Computed values

PBEsol+DMFT predicts that a sheet of Mn2Ga2Se5 (two layers, parallel, Se over a deeper Se) has a largest long-lived d-shell local moment in the paramagnetic state of 4.479 μ_B and a largest equal-time local magnetic moment of any d shell of 4.524 μ_B. PBEsol+DMFT gives Ca2Co3Pb (space group R-3m) a largest long-lived d-shell local moment in the paramagnetic state of 0.704 μ_B, a largest equal-time local magnetic moment of any d shell of 1.509 μ_B and an effective mass enhancement of 2.332. PBEsol+DMFT predicts that LaNiCuSi2 (space group P4/nmm, No. 129) has a largest long-lived d-shell local moment in the paramagnetic state of 0.044 μ_B, a largest equal-time local magnetic moment of any d shell of 0.991 μ_B and an effective mass enhancement of 1.061. PBEsol+DMFT predicts that Cr6CoRh (space group Pm-3, No. 200) (1/1 SL) has a largest long-lived d-shell local moment in the paramagnetic state of 0.407 μ_B, a largest equal-time local magnetic moment of any d shell of 2.032 μ_B and an effective mass enhancement of 1.471. PBEsol+DMFT predicts that CrGeO2 (space group R-3m, No. 166) has a largest long-lived d-shell local moment in the paramagnetic state of 2.909 μ_B and a largest equal-time local magnetic moment of any d shell of 3.055 μ_B. PBEsol+DMFT predicts that MnCrS4 (space group P-6m2, No. 187) (1/1 SL) has a largest long-lived d-shell local moment in the paramagnetic state of 1.344 μ_B, a largest equal-time local magnetic moment of any d shell of 2.257 μ_B and an effective mass enhancement of 2.936. PBEsol+DMFT predicts that PdNiGe (space group P4/nmm, No. 129) has a largest long-lived d-shell local moment in the paramagnetic state of 0.025 μ_B, a largest equal-time local magnetic moment of any d shell of 0.970 μ_B and an effective mass enhancement of 1.135. PBEsol+DMFT gives CuPtCo2O4 (space group P2/c, No. 13) (2/2 SL) a largest long-lived d-shell local moment in the paramagnetic state of 0.006 μ_B, a largest equal-time local magnetic moment of any d shell of 1.045 μ_B and an effective mass enhancement of 1.030. PBEsol+DMFT predicts that Ti2Ru3Bi2 (space group R3m, No. 160) has a largest long-lived d-shell local moment in the paramagnetic state of 0.045 μ_B and a largest equal-time local magnetic moment of any d shell of 1.573 μ_B. PBEsol+DMFT predicts that Y2RuZnC (space group P4/mmm, No. 123) has a largest long-lived d-shell local moment in the paramagnetic state of 0.015 μ_B, a largest equal-time local magnetic moment of any d shell of 1.521 μ_B and an effective mass enhancement of 1.045. PBEsol+DMFT gives VCoGe2 (space group P4/nmm, No. 129) a largest long-lived d-shell local moment in the paramagnetic state of 0.435 μ_B, a largest equal-time local magnetic moment of any d shell of 1.945 μ_B and an effective mass enhancement of 1.435. PBEsol+DMFT predicts that ScCo2AlGa (space group Cmmm, No. 65) (1/1 SL) has a largest long-lived d-shell local moment in the paramagnetic state of 0.121 μ_B, a largest equal-time local magnetic moment of any d shell of 1.387 μ_B and an effective mass enhancement of 1.241. PBEsol+DMFT gives NdMnGe (space group P4/nmm, No. 129) (remark: not the ground state) a largest long-lived d-shell local moment in the paramagnetic state of 2.381 μ_B and a largest equal-time local magnetic moment of any d shell of 2.909 μ_B. PBEsol+DMFT predicts that MoAs2 (space group C2/m, No. 12) has a largest long-lived d-shell local moment in the paramagnetic state of 0.020 μ_B, a largest equal-time local magnetic moment of any d shell of 1.748 μ_B and an effective mass enhancement of 1.080. PBEsol+DMFT gives LaCoGe3 (space group I4mm, No. 107) a largest long-lived d-shell local moment in the paramagnetic state of 0.093 μ_B, a largest equal-time local magnetic moment of any d shell of 1.367 μ_B and an effective mass enhancement of 1.138. PBEsol+DMFT predicts that La2VWN4 (space group P4/mmm, No. 123) (1/1 SL) has a largest long-lived d-shell local moment in the paramagnetic state of 0.333 μ_B, a largest equal-time local magnetic moment of any d shell of 1.736 μ_B and an effective mass enhancement of 1.248. PBEsol+DMFT predicts that Mn2CoRhZn4 (space group P4/mmm, No. 123) (1/1 SL) has a largest long-lived d-shell local moment in the paramagnetic state of 3.428 μ_B and a largest equal-time local magnetic moment of any d shell of 3.573 μ_B. PBEsol+DMFT gives Hf3Zr3FeSe2 (space group P-62m, No. 189) (1/1 SL) a largest long-lived d-shell local moment in the paramagnetic state of 0.276 μ_B, a largest equal-time local magnetic moment of any d shell of 1.748 μ_B and an effective mass enhancement of 1.089. PBEsol+DMFT gives TiCo2Si (space group Fm-3m) a largest long-lived d-shell local moment in the paramagnetic state of 0.432 μ_B, a largest equal-time local magnetic moment of any d shell of 1.415 μ_B and an effective mass enhancement of 1.751. PBEsol+DMFT predicts that HfFeIr2Co2AlGa (space group P-4m2, No. 115) (1/1 SL) has a largest long-lived d-shell local moment in the paramagnetic state of 2.638 μ_B and a largest equal-time local magnetic moment of any d shell of 2.825 μ_B. PBEsol+DMFT predicts that LaYFe2C4 (space group P1, No. 1) (1/1 SL) has a largest long-lived d-shell local moment in the paramagnetic state of 0.653 μ_B, a largest equal-time local magnetic moment of any d shell of 1.860 μ_B and an effective mass enhancement of 1.712. PBEsol+DMFT gives TaCoNiAl (space group R-3m) (2 + 2 superlattice) a largest long-lived d-shell local moment in the paramagnetic state of 0.408 μ_B, a largest equal-time local magnetic moment of any d shell of 1.455 μ_B and an effective mass enhancement of 1.544. PBEsol+DMFT predicts that Ni2Al (space group I4/mcm) has a largest long-lived d-shell local moment in the paramagnetic state of 0.097 μ_B, a largest equal-time local magnetic moment of any d shell of 0.970 μ_B and an effective mass enhancement of 1.448. PBEsol+DMFT gives NbSeS (space group P3m1, No. 156) (2/2 SL) a largest long-lived d-shell local moment in the paramagnetic state of 0.173 μ_B, a largest equal-time local magnetic moment of any d shell of 1.707 μ_B and an effective mass enhancement of 1.123.